crystal & space group & system & theory & result & expt. \\
\hline
TiGeSb (100) surface & #129 & 9.2 Å film & PBEsol & specific surface energy 1.48 J m-2 & - \\
InAlN2 & I-42d & (110) surface, 5.0 Å film & HSE06 & computed lowest direct bandgap 1.880 eV & Al0.5In0.5N (alloy, wurtzite, P63mc): optical gap = 2.56 eV (film, sputtered on sapphire, degenerate n-type 10^20-10^21 cm-3, Burstein-Moss shifted) \\